Ti3Mo2 (R-3m), +2% biaxial strain in the (0001) plane | EAM (force field) | ΔE vs. the undeformed cell: 12.64 meV per atom | average of the two in-plane principal stresses (tension taken as positive): 5.893 GPa